When CsS2Yb (P63/mmc, no. 194) is calculated with r2SCAN meta-GGA, the elastic stiffness coefficient c33 is 97.37 GPa, the elastic stiffness coefficient c44 is 25.99 GPa, the ν_VRH is 0.247, the aggregate compressional wave velocity VP is 3.974 km/s, the aggregate shear-wave velocity VS is 2.303 km/s and the ΘD (elastic) is 250.8 K.

When Hf4N4Nb (I4/m, no. 87) is calculated with HSE06 hybrid DFT, the elastic stiffness coefficient c33 is 507.8 GPa, the elastic stiffness coefficient c44 is 141.0 GPa, the ν_VRH is 0.240, the aggregate compressional wave velocity VP is 6.114 km/s, the aggregate shear-wave velocity VS is 3.575 km/s and the ΘD (elastic) is 508.6 K.

We ran rev-vdW-DF2 on Se6Sn2Zr (P-3m1, no. 164) and found that its elastic stiffness coefficient c33 is 31.86 GPa, its elastic stiffness coefficient c44 is 9.44 GPa, its ν_VRH is 0.250 and its reciprocal of the direction-averaged inverse hole effective mass is 0.595 mₑ.

When Al7As4PSb2 (R3m, no. 160) is calculated with DFT (PBEsol), the elastic stiffness coefficient c33 is 132.8 GPa, the elastic stiffness coefficient c44 is 31.21 GPa, the ν_VRH is 0.271, the empirically predicted hardness HV is 5.457 GPa, the aggregate compressional wave velocity VP is 5.546 km/s and the aggregate shear-wave velocity VS is 3.108 km/s.

When In2N5Sc2Y (I4/mmm, no. 139) is calculated with DFT (PBEsol), the elastic stiffness coefficient c33 is 321.9 GPa, the elastic stiffness coefficient c44 is 122.5 GPa, the ν_VRH is 0.232, the aggregate compressional wave velocity VP is 7.330 km/s, the aggregate shear-wave velocity VS is 4.328 km/s and the ΘD (elastic) is 615.9 K.

When Ir3Nb (P63/mmc, no. 194) is calculated with r2SCAN meta-GGA, the elastic stiffness coefficient c33 is 679.5 GPa, the elastic stiffness coefficient c44 is 173.1 GPa, the ν_VRH is 0.252, the aggregate compressional wave velocity VP is 5.684 km/s, the aggregate shear-wave velocity VS is 3.272 km/s and the ΘD (elastic) is 440.3 K.

We ran DFT (PBEsol) on CdO8S2Sr (R-3, no. 148) and found that its elastic stiffness coefficient c33 is 74.21 GPa, its elastic stiffness coefficient c44 is 36.11 GPa, its ν_VRH is 0.298, its aggregate compressional wave velocity VP is 4.812 km/s, its aggregate shear-wave velocity VS is 2.583 km/s and its ΘD (elastic) is 370.2 K.

We ran DFT (PBEsol) on CsMg2PRbSb (P-3m1, no. 164) and found that its elastic stiffness coefficient c33 is 28.71 GPa, its elastic stiffness coefficient c44 is 11.88 GPa, its ν_VRH is 0.238, its aggregate compressional wave velocity VP is 3.647 km/s, its aggregate shear-wave velocity VS is 2.139 km/s and its ΘD (elastic) is 217.0 K.

When TiNb2WC4 (R3m) is calculated with r2SCAN meta-GGA, the elastic stiffness coefficient c33 is 560.0 GPa, the elastic stiffness coefficient c44 is 232.9 GPa, the ν_VRH is 0.224, the aggregate compressional wave velocity VP is 8.167 km/s, the aggregate shear-wave velocity VS is 4.874 km/s and the ΘD (elastic) is 728.0 K.

We ran DFT (PBEsol) on C2GaSTi4 (P-6m2, no. 187) and found that its elastic stiffness coefficient c33 is 312.2 GPa, its elastic stiffness coefficient c44 is 137.0 GPa, its ν_VRH is 0.189, its aggregate compressional wave velocity VP is 8.121 km/s, its aggregate shear-wave velocity VS is 5.030 km/s and its ΘD (elastic) is 707.1 K.

When PdRu3Zr8 (P4/mmm, no. 123) (same cell size and shape as Ti8Ru3Pd) is calculated with DFT (PBEsol), the elastic stiffness coefficient c33 is 372.3 GPa, the elastic stiffness coefficient c44 is 121.8 GPa, the ν_VRH is 0.351, the aggregate compressional wave velocity VP is 6.542 km/s, the aggregate shear-wave velocity VS is 3.131 km/s and the ΘD (elastic) is 425.5 K.

We ran r2SCAN meta-GGA on AlNi12Sb3 (P4/mmm, no. 123) (same cell size and shape as Ni12AlAs3) and found that its elastic stiffness coefficient c33 is 394.3 GPa, its elastic stiffness coefficient c44 is 142.4 GPa, its ν_VRH is 0.321, its aggregate compressional wave velocity VP is 6.612 km/s, its aggregate shear-wave velocity VS is 3.397 km/s and its ΘD (elastic) is 507.6 K.

We ran DFT (PBEsol) on Bi2LaLu (P4/mmm, no. 123) and found that its elastic stiffness coefficient c33 is 141.4 GPa, its elastic stiffness coefficient c44 is 18.14 GPa, its ν_VRH is 0.267, its aggregate compressional wave velocity VP is 3.208 km/s, its aggregate shear-wave velocity VS is 1.810 km/s and its ΘD (elastic) is 188.3 K.

We ran DFT (PBEsol) on Ag2Cl6GaNa (R3, no. 146) (same cell size and shape as NaAg2InCl6) and found that its elastic stiffness coefficient c33 is 34.02 GPa, its elastic stiffness coefficient c44 is 5.12 GPa, its ν_VRH is 0.382, its aggregate compressional wave velocity VP is 3.069 km/s, its aggregate shear-wave velocity VS is 1.340 km/s and its ΘD (elastic) is 157.1 K.

When SrNiBr6 (R-3) is calculated with DFT (PBEsol), the elastic stiffness coefficient c33 is 43.19 GPa, the elastic stiffness coefficient c44 is 8.83 GPa, the ν_VRH is 0.419, the aggregate compressional wave velocity VP is 2.794 km/s, the aggregate shear-wave velocity VS is 1.042 km/s and the ΘD (elastic) is 116.4 K.

When Ba2CoNZn (P4/mmm, no. 123) is calculated with r2SCAN meta-GGA, the elastic stiffness coefficient c33 is 226.4 GPa, the elastic stiffness coefficient c44 is 22.11 GPa, the ν_VRH is 0.282, the aggregate compressional wave velocity VP is 4.081 km/s, the aggregate shear-wave velocity VS is 2.250 km/s and the ΘD (elastic) is 260.1 K.

When AlNaSe2 (I4/mcm, no. 140) is calculated with PBEsol+D3(BJ), the elastic stiffness coefficient c33 is 128.2 GPa, the elastic stiffness coefficient c44 is 19.21 GPa and the ν_VRH is 0.279.

When C3NbTa3W2 (P3m1, no. 156) is calculated with r2SCAN meta-GGA, the elastic stiffness coefficient c33 is 524.2 GPa, the elastic stiffness coefficient c44 is 137.1 GPa, the ν_VRH is 0.268, the aggregate compressional wave velocity VP is 5.837 km/s, the aggregate shear-wave velocity VS is 3.285 km/s and the ΘD (elastic) is 458.6 K.

When AsBaRb (P-62m, no. 189) is calculated with DFT (PBEsol), the elastic stiffness coefficient c33 is 45.43 GPa, the elastic stiffness coefficient c44 is 9.59 GPa, the ν_VRH is 0.358, the aggregate compressional wave velocity VP is 2.780 km/s, the aggregate shear-wave velocity VS is 1.308 km/s and the ΘD (elastic) is 132.6 K.

When Ag2InGaO4 (P-3m1) is calculated with DFT (PBEsol), the elastic stiffness coefficient c33 is 376.5 GPa, the elastic stiffness coefficient c44 is 12.78 GPa and the ν_VRH is 0.378.

When Se4V5 (I4/m, no. 87) is calculated with DFT (PBEsol), the elastic stiffness coefficient c33 is 215.1 GPa, the elastic stiffness coefficient c44 is 89.95 GPa, the ν_VRH is 0.262, the aggregate compressional wave velocity VP is 5.699 km/s, the aggregate shear-wave velocity VS is 3.237 km/s and the ΘD (elastic) is 431.3 K.

We ran HSE06 hybrid DFT on B6ScTi2 (P6/mmm, no. 191) (same cell size and shape as ScV2B6) and found that its elastic stiffness coefficient c33 is 576.4 GPa, its elastic stiffness coefficient c44 is 320.6 GPa, its ν_VRH is 0.131, its aggregate compressional wave velocity VP is 12.65 km/s, its aggregate shear-wave velocity VS is 8.242 km/s and its ΘD (elastic) is 1330 K.

When 1T-platinum disulfide is calculated with rev-vdW-DF2, the elastic stiffness coefficient c33 is 27.76 GPa, the elastic stiffness coefficient c44 is 36.40 GPa and the ν_VRH is 0.197.

We ran HSE06 hybrid DFT on InN6Sc4Y (P3m1, no. 156) and found that its elastic stiffness coefficient c33 is 416.6 GPa, its elastic stiffness coefficient c44 is 122.6 GPa, its ν_VRH is 0.222, its aggregate compressional wave velocity VP is 8.493 km/s, its aggregate shear-wave velocity VS is 5.074 km/s and its ΘD (elastic) is 729.8 K.